We ran rev-vdW-DF2 on Ru(acac)2(CO)2 adsorbed on Ru(0001) precovered with 4.4 C2H5 per nm² (1.59 nm² cell, acac: acetylacetonate) (remark: this method missed its lab check on clean surfaces; the layer rearranges into a higher form than its reference, and a lower one may exist; the search may have missed a lower arrangement of the layer) and found that its adsorption energy E_ads (negative = bound) is -1.41 eV and its weakening of adsorption relative to the clean surface (positive if weaker) is 1.47 eV. We ran r2SCAN+rVV10 on a Cl atom (bonded to 3 Co of the surface; one of 3 alike) of reacted InCl3 (split into In (on Co) and 3 × Cl (on Co)) on clean Co(0001) surface (coverage = 1.19/nm2) (remark: other products may be lower) and found that its closest Cl–Co contact distance to the surface is 2.33 Å, its largest Cl(adsorbate)–Co(surface) bond distance is 2.37 Å and its z coordinate relative to the highest non-hydrogen atom of the slab without adsorbate is 1.9 Å. When the reaction Al* + 3 F* + TMEDA(g) → Al vacancy + AlF3(TMEDA)(g) (TMEDA = tetramethylethylenediamine) at a top Al atom (originally bonded to 6 F) on alpha-AlF3 (01-12), 6-fold coordinated site (1.92 nm^2 surface supercell) is calculated with RPBE//r2SCAN+rVV10 (remark: not checked against measurements), the ΔE_rxn per atom removed (overall reaction) is 2.00 eV. We ran r2SCAN+rVV10 on a wurtzite-phase Al0.75Y0.25N(0001) layer between two tungsten (110) contacts held at the same potential (8 cation planes thick, ordered alloy with zigzag chains of the rarer cation, bcc W strained to fit the film, single domain, at the interface that the polarization points away from) (remark: not checked against measurements; the electrode is strained by up to 5.4%; an interface reacted) and found that its interfacial separation (outermost film cations to first electrode plane) is 2.61 Å, its out-of-plane buckling of the electrode's atomic layer adjacent to the film is 0.48 Å, its net Bader charge on the half of the electrode adjacent to the interface is 3.41 e/nm², its ⟨q_Bader⟩ of the film's outermost N atoms is -2.03 e and its height of the film's outermost N atom relative to its last cation plane is 0.88 Å. We ran r2SCAN on K incorporated on the Hf sublattice in HfZrO4 (HZO) in P21 (atomically ordered alloy) and found that its unpaired electron count at charge +2 is 1, its unpaired electron count at charge +1 is 0.0, its unpaired electron count at charge -1 is 0.0, its unpaired electron count at charge -2 is 1, its unpaired electron count at charge -3 is 0.0 and its local magnetic moment on the K atom in charge state +2, within its PAW sphere is 0.01 Bohr magnetons. We ran rev-vdW-DF2 on the saddle point for B migration into the Al/Rh-terminated (110) surface of RhAl (B coverage 1.3 atoms/nm², between the most stable subsurface sites at depths of up to 2.15 Å and 2.15–4.3 Å) and found that its perpendicular height of boron measured from the outermost atoms of the clean surface is -3.02 Å, its shortest B–Rh distance is 1.93 Å, its shortest B–Al distance is 2.06 Å and its q_Bader(B) is -0.48 e. When a C atom (in C4F2; bonded to C, and to 4 Ta of the surface) of reacted hexafluorobutadiene (split into 4 × F (on Ta) and C4F2 (on Ta)) on bare Ta(110) (coverage 0.81 per nm²) is calculated with r2SCAN ΔSCF on r2SCAN+rVV10 geometries (remark: its lab check passed, but had no case like this; other products may be lower), the C 1s binding energy (referenced to the Fermi level, calibrated to one measured line) is 283.01 eV. We ran LAK on r2SCAN geometries on an O atom (bonded to 3 In and 1 Zn at 2.04 to 2.27 Å) in In-Zn-O in the amorphous phase (In:Zn at. ratio 2:1) (quenched structure 8, no defects) (remark: such values missed their lab check; a learned potential made the glass) and found that its ¹⁷O quadrupolar coupling constant C_Q is 2.10 MHz.